DFT results

[DFT-r2SCAN] AlInO3 (P6_3/mmc), (10-11) surface plane, terminated by half a layer of In, with 2 O beneath, from the bulk band edges: electron affinity (EA) = 2.78 eV
[DFT-HSE06] δ-gadolinium pyrosilicate (Pnma), (210) surface plane, O-terminated, with O beneath, from the bulk band edges: electron affinity (EA) = 1.84 eV
[DFT-r2SCAN] ZrCdRbF7 (Cmcm), (110) surface plane, terminated by half a layer of Rb, with F beneath, from the bulk band edges: electron affinity (EA) = 2.33 eV
[DFT-HSE06] NbCuF6 (Fm-3m), (111) surface plane, terminated by half a layer of Cu, with 3 F beneath, from the bulk band edges: electron affinity (EA) = 3.97 eV
[DFT-r2SCAN] Ti2ZrPb3O9 (Pmm2), (010) surface plane, terminated by half a layer of PbO, with TiO2, PbO and ZrO2 beneath, from the bulk band edges: electron affinity (EA) = 2.86 eV
[DFT-r2SCAN] RuPSe (P2_1/c), (100) surface plane, Se-terminated, with Ru beneath, from the bulk band edges: electron affinity (EA) = 4.73 eV
[DFT-HSE06] YSbF8 (P21/m), (101) surface, ending in 2 F over 2 F and F, from the bulk band edges: electron affinity (EA) = 4.91 eV
[DFT-HSE06] C12H8Hg2I4N6 (P-1), (111) surface plane, terminated by 2 H, with H, C2N2 (out of C2N2I) and CN beneath, from the bulk band edges: electron affinity (EA) = 4.17 eV
[DFT-HSE06] lanthanum copper oxysulfide (LaCuOS) (P4/nmm), (101) surface plane, S-terminated, with CuO beneath, from the bulk band edges: electron affinity (EA) = 2.18 eV
[r²SCAN+rVV10] C8H8Cu2N8 (P2_1/c), (011) surface plane, terminated by Cu (out of Cu2C2N), with C, N, N2H, H, CuC2N (out of Cu2C2N) and N beneath, from the bulk band edges: electron affinity (EA) = 2.40 eV
[DFT-r2SCAN] α-calcium nitride, (110) surface plane, N-terminated, with 3 Ca beneath, from the bulk band edges: electron affinity (EA) = 1.62 eV
[r²SCAN+U] MoScO4 (Pbcn), (011) surface plane, O-terminated, with O and 2 O beneath, from the bulk band edges: electron affinity (EA) = 4.70 eV
[DFT-HSE06] BaCaO4 (P-1), (001) surface plane, terminated by half a layer of O, with Ba beneath, from the bulk band edges: electron affinity (EA) = -0.43 eV
[r²SCAN+rVV10] C8H14N2O9Sr (C2/c), (100) surface plane, terminated by half a layer of SrO, with H beneath, from the bulk band edges: electron affinity (EA) = 0.30 eV
[r²SCAN+rVV10] Sn2Cd2SbP3 (C2), (100) surface plane, terminated by half a layer of SbP, with Sn beneath, from the bulk band edges: electron affinity (EA) = 4.64 eV
[DFT-r2SCAN] VBiCaO5 (Pbca), (011) surface plane, O-terminated, with CaV beneath, from the bulk band edges: electron affinity (EA) = 2.71 eV